According to r²SCAN, substitutional Au on the Mg site (Au$_\text{Mg}$) in rock-salt magnesium monoxide (12.5% Au) has a net spin moment of the cell of 1 μB and a largest spin moment on one atom of 0.493 μB. At the GGA-PBE level, a neutral Cd-on-Te antisite (Cd$_\text{Te}$) (next to 3 Ni and 3 Ti) in a sheet of CdNiTiTe$_{4}$ (28-atom cell) (remark: doubtful) shows a net spin moment of the cell of 0.457 μB and a largest spin moment on one atom of 0.279 μB.